DFT results

We ran hybrid DFT (HSE06) on a Tc interstitial in elemental silicon-I (N↑ − N↓ equivalent to 1 μB at q = 0 and 2 μB at q = -1) (remark: such values missed their lab check) and found that its Franck–Condon relaxation energy in charge state 0 after a vertical transition from charge state -1 is 0.02 eV, its Huang–Rhys factor in charge state 0, starting from the geometry of charge state -1 is 0.63, its effective mode energy in charge state 0, one-dimensional 0/-1 configuration coordinate is 29 meV, its Franck–Condon relaxation energy in charge state -1 after a vertical transition from charge state 0 is 0.02 eV, its Huang–Rhys factor in charge state -1, starting from the geometry of charge state 0 is 0.61 and its effective mode energy in charge state -1, one-dimensional 0/-1 configuration coordinate is 29 meV.
We ran hybrid DFT (HSE06) on an As-on-O substitution in monoclinic hafnium dioxide in #14 (O sublattice position coordinated by 3 Hf atoms, mean separation 2.08 Å, total spin magnetization 0 μB (charge state +3), 1 μB (charge state +2), metastable state of the +3 defect) (remark: it has rearranged away from the named sites; one charge is never the lowest (negative U); such values missed their lab check) and found that its Franck–Condon relaxation energy in charge state +3 after a vertical transition from charge state +2 is 1.46 eV, its Huang–Rhys factor in charge state +3, starting from the geometry of charge state +2 is 37, its effective mode energy in charge state +3, one-dimensional +3/+2 configuration coordinate is 35 meV, its Franck–Condon relaxation energy in charge state +2 after a vertical transition from charge state +3 is 1.79 eV, its Huang–Rhys factor in charge state +2, starting from the geometry of charge state +3 is 67 and its effective mode energy in charge state +2, one-dimensional +3/+2 configuration coordinate is 24 meV.